Computed values

Formula, Space group, Functional, Static εr
Sc4In3N7, C2/m, PBE, 50